Calculated properties

SCAN predicts that fluorite-type PtIn₂ has a density of states within about 0.2 eV of the Fermi level of 0.354 states/eV per atom and a mean Fermi velocity of 11.92 10⁵ m/s.
LDA predicts that CdS (No. 194) (remark: doubtful: it includes the strain energy of another functional's geometry) has an energy relative to the wurtzite structure of 123.0 meV/atom.